{"formula": "hydroxylated monoclinic ZrO2(-111), with 4.5 bridging OH per nm², carrying the product of O-H* + Mo(MeCp)(CO)2(NO) → O-Mo(CO)2(NO)* + MeCpH", "case": "reaction Mo(CO)2(NO)* + H2 → MoH(CO)2(NO)* + H* (with that H on an atom that held the fragment), 1.33 nm² cell", "xc": "r²SCAN+rVV10", "remark": "the reference surface relaxed to a lower form", "H–O separation at the saddle point for the bond that forms [Å]": 1.46, "Mo–H separation at the saddle point for the bond that forms [Å]": 2.09, "H-H separation in the transition state, bond broken in the reaction [Å]": 0.90, "lower bound on the imaginary frequency of the transition state [cm-1]": 795, "ZPE contribution to the energy of the transition state measured from the separated reactants [eV]": 0.12}
{"formula": "AlN(0001), with NH2 on three in four of the top Al atoms and NH3 on the rest, carrying the product of Mo(MeCp)(CO)2(NO) → Mo(MeCp)(CO)(NO)* + CO", "case": "reaction Mo(MeCp)(CO)(NO)* + H2 → MoH(CO)(NO)* + MeCpH, 1.00 nm² cell", "xc": "optB88-vdW//r²SCAN+rVV10", "remark": "not checked against measurements; the adsorbed and transition states count from slightly different forms of the surface; the polar slab has an unscreened field; the reference surface relaxed to a lower form", "activation energy from the adsorbed state [eV]": 1.46}
{"formula": "Co(0001) (clean surface)", "case": "dicarbonyl(cyclopentadienyl)cobalt adsorbed, 0.84 nm² cell, gas at 10 Pa", "xc": "transition-state theory on optB88-vdW//r²SCAN+rVV10", "remark": "not checked against measurements", "log10 of the equilibrium fractional coverage by the intact molecule at 250 °C, ignoring reactions": 0.0}
{"formula": "amorphous MoO3 with 4.1 OH per nm² (a model of molybdenum's native oxide), carrying the product of O-H* + Ru(C6H6)(chd) → O-Ru(C6H6)(chd·H)*", "case": "reaction Ru(C6H6)(chd·H)* + H2 → Ru(chd·H)(H2)* + C6H6, 1.46 nm² cell, gas at 10 Pa", "xc": "transition-state theory on rev-vdW-DF2//r²SCAN+rVV10", "remark": "not checked against measurements; a lower path may exist; from a constrained structure, not a true saddle; its electronic state is in doubt; one patch of a glass that a learned potential made; the precursor's own reaction is doubtful; with estimated vibrations", "log10 of the net turnover frequency in s⁻¹ at 150 °C, neglecting competing reactions": -14.9, "log10 of the net turnover frequency in s⁻¹ at 250 °C, neglecting competing reactions": -11.5, "log10 of the net turnover frequency in s⁻¹ at 350 °C, neglecting competing reactions": -9.2, "log10 of the net turnover frequency in s⁻¹ at 450 °C, neglecting competing reactions": -7.6}